Computed values

Task: estimate the HSE06 hybrid DFT result for an erbium-on-magnesium substitution in sellaite (F2Mg) (atoms exchanged with reservoirs of the pure elements) (remark: a lower state may be missing; the guest's 4f shell is frozen; not checked against measurements).
Answer: formation energy with Fermi level in mid gap -1.65 eV, most stable charge with Fermi level in mid gap 1 e, formation energy with Fermi level at valence band top (charge +1) -6.38 eV, formation energy with Fermi level at valence band top (charge 0) 2.46 eV and formation energy with Fermi level at valence band top (charge -1) 11.87 eV

Q: What does r2SCAN meta-GGA give for Co_Ga at a c-type screw threading dislocation in GaN (P63mc) (pure screw, b = [0001] along its own line, minimum-energy core found, single defect in a cell 10.4 Å long along the line) (remark: this method missed its lab check in Si)?
A: The binding energy to the dislocation (positive if they attract, Fermi level 1.02 eV above the valence band) is 2.43 eV and the binding energy to the dislocation (positive if they attract, Fermi level 2.25 eV above the valence band) is 1.10 eV.

Task: estimate the ωB97M-V/C-PCM//B3LYP-D4 result for HF-mediated Ge–O cleavage of Ge(OH)3-OSiH3 in water (cluster model for the oxide of SiGe) (4 additional explicit H₂O, etchant at 1 mol L⁻¹, associative reaction path) (remark: this method missed its lab check).
Answer: Gibbs energy of the reactant complex relative to the separated reactants (25 °C) 31.2 kJ/mol, Gibbs energy of the first transition state relative to the separated reactants (Ge-F forms, 25 °C) 38.0 kJ/mol, Gibbs energy of the first intermediate relative to the separated reactants (adduct, 25 °C) 28.6 kJ/mol, Gibbs energy of the second transition state relative to the separated reactants (H transfer, 25 °C) 26.4 kJ/mol, Gibbs energy of the second intermediate relative to the separated reactants (adduct, 25 °C) 22.3 kJ/mol and Gibbs energy of the third transition state relative to the separated reactants (Ge-O breaks, 25 °C) 26.8 kJ/mol

Q: What does optB88-vdW//rev-vdW-DF2 give for the reaction AlH3(N(CH3)3)* → AlH2(N(CH3)3)* + H* on Rh(111) precovered with 1.9 acac per nm² (1.57 nm² cell, acac: acetylacetonate) (remark: the same calculation in rev-vdW-DF2 missed its lab check on clean surfaces' barriers; it may split as it lands)?
A: The activation barrier from the adsorbed reactant is 0.08 eV.

Q: What does PBEsol on HSE06 geometries give for a titanium–zirconium defect pair (Ti_Hf–Zr_Hf) in HfO2 (Pca21) (charge -1, spin 1/2, about C1 symmetry, nucleus: Ti with 7 O at 2.03 to 2.39 Å, part of the defect and with the most spin) (remark: the electron may be partly the host's own)?
A: The net spin on the atom (in its Voronoi cell) is 0.838 electrons.

Q: What does HSE06//r²SCAN+rVV10 give for the reaction H(g) → H(surface) on germanium (111) surface, fully hydrogen-terminated with one H per top Ge atom, after adsorbing 3.2 H per nm² (1.25 nm² supercell) (remark: r2SCAN+rVV10 missed its lab check on metals; a rebuilt layer, which a real surface needn't reach)?
A: The mean reaction energy (from zero up to this coverage) is -2.01 eV.

Task: estimate the LAK on r²SCAN geometries result for a Zn atom (bonded to 3 O; 3.62 Å from the defect) at an O vacancy (charge +2; the missing O was bonded to 4 Zn; nearest metals Zn at 1.6 Å, Zn at 1.9 Å, Zn at 2.2 Å, Zn at 2.5 Å and Zn at 3.1 Å) in a-Ga-Zn-O (cation ratio Ga:Zn = 1:5) (remark: such values missed their lab check; a learned potential made the glass; includes a lasting rearrangement of the glass).
Answer: quadrupole coupling C_Q of ⁶⁷Zn 55.2 MHz

Task: estimate the r²SCAN+rVV10 result for antipolar orthorhombic (Pbca) HfO2 with Tm on 6.25% of the cation sites and compensating vacancies on 1.56% of the O sites (stress-free, one quasi-random Hf30Tm2O63 cell).
Answer: effective coordination number of Tm 6.9, mean bond length of Tm 2.266 Å, effective coordination number of Hf 6.7, mean bond length of Hf 2.127 Å, effective coordination number of O 3.4 and mean bond length of O 2.132 Å

Q: What does LAK on r²SCAN geometries give for an O atom (neighbours Ga at 1.91 Å (which has 4 O), Ga at 2.02 Å (6 O), In at 2.16 Å (4 O), In at 2.29 Å (6 O); 2.45 Å from the defect) at interstitial H (charge -1; as H on metal; nearest metals Ga at 1.7 Å, In at 2.1 Å, In at 2.1 Å, In at 2.9 Å and Ga at 3.2 Å) in a-In–Ga–Zn–O with cation ratio In:Ga:Zn = 3:2:1 (remark: such values missed their lab check; a learned potential made the glass; usually not the lowest form at this charge; the sign means little, as η is near 1)?
A: The quadrupole coupling C_Q of ¹⁷O is 2.15 MHz and the field-gradient asymmetry η is 0.92.

Task: estimate the DD-r²SCAN result for a boron–beryllium defect pair (B_Si–Be_Si) in 4H-CSi (minimum-energy configuration at every charge state) (remark: not checked against measurements).
Answer: transition level above valence band (0/-1) 0.45 eV, pressure coefficient of the transition level's height above the valence band (0/-1) 0 meV/GPa and pressure coefficient of the transition level's depth below the conduction band (0/-1) 3 meV/GPa

Q: What does TASK give for a silicon vacancy near the interface between SiO2 and Si0.75Ge0.25(110) strained to the Si lattice (8.5 Å from interface 2 on the Si0.75Ge0.25 side, at a site with 1 Ge and 3 Si nearest neighbours) (remark: one site in one model; one charge is only metastable; a nearby site is lower; a lower state of another sort isn't counted; the same calculation in HSE06 missed its lab check)?
A: The transition level above valence band of Si0.75Ge0.25 (+1/0) is -0.49 eV.

Task: estimate the r²SCAN on HSE06 geometries result for a germanium–silicon defect pair (Ge_Al–Si_Al) in corundum (Al2O3) (charge -1, spin 1/2, about C3 symmetry, nucleus: O with 3 Al at 1.80 to 1.87 Å and 1 Ge at 2.04 Å, 2.04 Å from the atom with the most spin, mean of 3 alike) (remark: this charge is never the stable one; in a test radical the isotropic part was over 25% off the all-electron value).
Answer: isotropic ¹⁷O hyperfine coupling a 5.63 MHz and axial ¹⁷O hyperfine coupling b (A∥ = a + 2b) -3.74 MHz